Calculated properties

- MgCd$_{3}$TeS$_{2}$Se [Pm]: r²SCANh+SOC calculated band gap 1.8 eV
- Cs$_{2}$SrCdCl$_{6}$ [Fm-3m]: r²SCAN+D3(BJ) calculated band gap 4.8 eV
- ScNi$_{2}$Si [P6$_{3}$/mmc]: r2SCAN calculated band gap 0.0 eV
- HfSTe [C2/m]: N12-SX calculated band gap 0.0 eV
- La$_{3}$In$_{2}$ [Immm], -3.6% biaxial strain in the (010) plane: r²SCAN+SOC calculated band gap 0.0 eV
- Ag2Ga2S3Te [C2], -1.5% biaxial strain in the (010) plane: MS2 calculated band gap 1.1 eV
- wurtzite lithium fluoride [P6$_{3}$mc]: r²SCANh calculated band gap 9.6 eV; vs lab value: LiF (rock salt, Fm-3m): band gap = 13.7 eV (mostly low-temperature values)
- MoHfTaC$_{3}$ [Imm2]: HSEsol calculated band gap 0.0 eV
- SnGe$_{2}$ [C2/m]: LDA calculated band gap 0.0 eV
- Hf$_{2}$B [R-3m]: HSE12s calculated band gap 0.0 eV
- Ca$_{2}$MgTe$_{3}$ [P-3m1]: HSE06 calculated band gap 2.4 eV
- Tl$_{2}$HSeBr [P2$_{1}$/m]: GW (G0W0@HSE06) calculated band gap 2.8 eV